DFT results

Formula	Theory	Smallest bond length between C of the adsorbate and Ru of the surface [Å]	Smallest bond length between O of the adsorbate and Ru of the surface [Å]	Length of the longest C-C bond within the adsorbed species [Å]	Intra-adsorbate C–H bond length [Å]	Intra-adsorbate C–O bond length [Å]
CH3C(C)O adsorbed on Ru(10-15)	rev-vdW-DF2	2.00	2.12	1.50	1.10	1.35